First-principles data

| compound | space group | system | functional | remark | result |
|---|---|---|---|---|---|
| Al$_{0.25}$Ga$_{0.75}$N(0001) with an overlayer of Al$_{2}$O$_{3}$ | - | O atom (bonded to 3 Al at 1.76 to 2.04 Å; 2.1 Å from the defect's centre; 3.1 Å into the amorphous Al2O3 from the interface at the Ga face (0001) of Al0.25Ga0.75N) at an O vacancy (charge +2; 3.6 Å into the amorphous Al2O3 from the interface at the Ga face (0001) of Al0.25Ga0.75N) in a stack | PBEsol ΔSCF on HSE06 geometries | atoms' shifts narrowly missed their lab check; one small model of the interface; the glass has partly ordered; includes a wider rearrangement of the stack | core-level O 1s binding-energy shift (relative to the mean line inside the amorphous Al2O3 without the defect) 0.38 eV; initial-state part of the O 1s shift (relative to the mean line inside the amorphous Al2O3 without the defect) 0.47 eV; final-state (screening) part of the O 1s shift (relative to the mean line inside the amorphous Al2O3 without the defect) -0.09 eV |
| m-HfO$_{2}$(001) on a-SiO$_{2}$ | - | O atom (bonded to 2 Si at 1.63 Å and 1 Hf at 2.79 Å; 4.2 Å from the defect's centre; 1.7 Å into the amorphous SiO2 from the interface) at an O vacancy (charge +2; 0.6 Å into the amorphous SiO2 from the interface) in a stack | r²SCAN ΔSCF on HSE06 geometries | atoms' shifts narrowly missed their lab check; one small model of the interface | core-level O 1s binding-energy shift (relative to the same atom without the defect) 2.44 eV |
| hexagonal La2O3 | P-3m1 | Ge on La's site next to a vacancy of O, charge -1, on the O site with 4 La at 2.37 to 2.45 Å, atom: O with 3 La at 2.29 to 2.33 Å, 3.3 Å from the defect | HSE06 ΔSCF on r²SCAN geometries | such values missed their lab check | core-level O 1s binding-energy shift (relative to the same site in the perfect crystal) -0.63 eV; core-level O 1s binding-energy shift (relative to the mean over O's sites in the perfect crystal) -0.50 eV |
| m-ZrO$_{2}$ | - | pair made of a La atom occupying a Zr lattice site and a missing O atom (La$_{Zr}$–V$_{O}$), charge +1, on the O site with 3 Zr at 2.05 to 2.16 Å, atom: O with 2 Zr at 2.00 to 2.11 Å and 1 La at 2.23 Å, 2.2 Å from the defect | HSE06 ΔSCF on r²SCAN geometries | such values missed their lab check | core-level O 1s binding-energy shift (relative to the same site in the perfect crystal) -0.17 eV; core-level O 1s binding-energy shift (relative to the mean over O's sites in the perfect crystal) -0.42 eV |
| a-GaZnO (Ga:Zn = 1:1) | - | O atom (of a hydroxyl; neighbours Ga at 1.86 Å (which has 4 O), Zn at 1.97 Å (4 O); H at 0.986 Å; 0.99 Å from the defect) at interstitial H (charge +1; as a hydroxyl; nearest metals Ga at 2.4 Å, Zn at 2.4 Å, Ga at 2.7 Å, Ga at 2.7 Å and Zn at 2.9 Å) | HSE06 ΔSCF on r²SCAN geometries | a learned potential made the glass; includes a lasting rearrangement of the glass; without the cell's charged background, about 0.2 eV higher per unit of positive charge | core-level O 1s binding-energy shift (relative to its element's mean in the defect-free film) 1.35 eV |
| a-InGaO (In:Ga = 1:2) | - | O atom (of a hydroxyl; neighbours In at 2.22 Å (which has 6 O), In at 2.24 Å (7 O), In at 2.35 Å (6 O); H at 0.984 Å; 0.98 Å from the defect) at interstitial H (charge +1; as a hydroxyl; nearest metals Ga at 2.4 Å, In at 2.6 Å, In at 2.7 Å, In at 2.9 Å and Ga at 3.1 Å) | LAK ΔSCF on r²SCAN geometries | a learned potential made the glass; without the cell's charged background, about 0.2 eV higher per unit of positive charge | core-level O 1s binding-energy shift (relative to its element's mean in the defect-free film) 1.06 eV |
| monoclinic Ga$_{2}$O$_{3}$ | - | pair made of an Al atom occupying a Ga lattice site and a Mg atom occupying a Ga lattice site (Al$_{Ga}$–Mg$_{Ga}$), charge -1, on the Ga site with 6 O at 1.94 to 2.08 Å, atom: O with 1 Ga at 1.81 Å, 1 Al at 1.83 Å and 1 Mg at 2.03 Å, 1.8 Å from the defect | HSE06 ΔSCF on r²SCAN geometries | such values missed their lab check | core-level O 1s binding-energy shift (relative to the same site in the perfect crystal) -0.97 eV; core-level O 1s binding-energy shift (relative to the mean over O's sites in the perfect crystal) -1.20 eV |
| amorphous InGaZnO$_{4}$ with an amorphous SiO$_{2}$ overlayer (model #2) | - | O atom (bonded to 1 Si at 1.60 Å and 1 In at 2.08 Å with an angle of 135°; 2.4 Å from the defect's centre; 0.7 Å into the amorphous SiO2 from the interface) at interstitial H (charge +1; 0.6 Å into the amorphous InGaZnO4 from the interface) in a stack | PBEsol ΔSCF on HSE06 geometries | atoms' shifts narrowly missed their lab check; one small model of the interface; atoms move off their sites | core-level O 1s binding-energy shift (relative to the same atom without the defect) 0.90 eV; initial-state part of the O 1s shift (relative to the same atom without the defect) 1.05 eV; final-state (screening) part of the O 1s shift (relative to the same atom without the defect) -0.15 eV |
| amorphous HfO$_{2}$/amorphous Al$_{2}$O$_{3}$ heterostructure | - | O atom (bonded to 1 Al at 1.75 Å and 2 Hf at 2.08 to 2.13 Å; 2.1 Å from the defect's centre; 0.6 Å into the amorphous Al2O3 from the interface) at an O vacancy (charge +2; 1.9 Å into the amorphous Al2O3 from the interface) in a stack | r²SCAN ΔSCF on HSE06 geometries | atoms' shifts narrowly missed their lab check; one small model of the interface; includes a wider rearrangement of the stack | core-level O 1s binding-energy shift (relative to the mean line inside the amorphous Al2O3 without the defect) -0.08 eV |
| rutile TiO$_{2}$ | - | Ni atom occupying a Ti lattice site (Ni$_{Ti}$), charge 0, atom: O with 1 Ni at 1.89 Å and 2 Ti at 1.93 to 2.00 Å, 1.9 Å from the defect | PBEsol ΔSCF on r²SCAN geometries | such values missed their lab check; metastable, as the same atoms form a lower defect; the ground state's spin is unsure; less sure, as charge may have moved towards the hole | core-level O 1s binding-energy shift (relative to the perfect crystal) 0.07 eV |
| a-In–Ga–Zn–O with cation ratio In:Ga:Zn = 3:1:2 | - | O atom (of those within 4 Å) whose 1s level changes most at an O vacancy holding one H (charge +1) | HSE06 ΔSCF on r²SCAN geometries | not checked against measurements; a learned potential made the glass; without the cell's charged background, about 0.2 eV higher per unit of positive charge; some sites aren't minima in HSE06; some sites include a lasting rearrangement of the glass | core-level O 1s binding-energy shift (relative to its element's mean in the defect-free film, mean over 21 sites) 0.01 eV; core-level O 1s binding-energy shift (relative to its element's mean in the defect-free film, lowest of 21 sites) -0.87 eV; core-level O 1s binding-energy shift (relative to its element's mean in the defect-free film, highest of 21 sites) 0.75 eV |
| Ru(0001), with a quarter layer of O in hcp hollows (2×2) | - | O atom (bonded to H and C; donating an H bond to O) of intact adsorbed 2,2,6,6-tetramethyl-3,5-heptanedione (enol), coverage 0.57 per nm² | r²SCAN ΔSCF on r²SCAN+rVV10 geometries | not checked against measurements | core-level O 1s binding-energy shift (relative to O bonded to H and C in gaseous Hthd, after adding the adsorbate-free surface's work function) -0.34 eV; initial-state part of the O 1s shift (relative to O bonded to H and C in gaseous Hthd, after adding the adsorbate-free surface's work function) 1.92 eV; final-state (screening) part of the O 1s shift (relative to O bonded to H and C in gaseous Hthd, after adding the adsorbate-free surface's work function) -2.26 eV |